First-principles data

* h-boron nitride (P6_3/mmc), N monovacancy adjacent to a Si-on-B substitution (VN–SiB), at the measured lattice, charge -1, spin 1/2, about C2 symmetry, nucleus: N with 3 B at 1.40 to 1.44 Å, 2.76 Å from the atom with the most spin, mean of 2 alike: HSE06 ¹⁴N principal hyperfine coupling constant (smallest in magnitude) 1.37 MHz, ¹⁴N principal hyperfine coupling constant (middle by magnitude) 1.71 MHz, largest-magnitude principal value of the ¹⁴N hyperfine tensor 5.40 MHz, core-polarization correction to the ¹⁴N Fermi-contact hyperfine coupling -0.76 MHz
* rutile GeO2 (P42/mnm), N on O's site next to Si on Ge's site, charge 0, spin 1/2, about C2v symmetry, nucleus: N with 1 Si at 1.89 Å and 2 Ge at 1.93 Å, part of the defect and with the most spin: HSE06 ¹⁴N principal hyperfine coupling constant (smallest in magnitude) -7.73 MHz, ¹⁴N principal hyperfine coupling constant (middle by magnitude) -8.84 MHz, largest-magnitude principal value of the ¹⁴N hyperfine tensor 118 MHz, core-polarization correction to the ¹⁴N Fermi-contact hyperfine coupling -43.0 MHz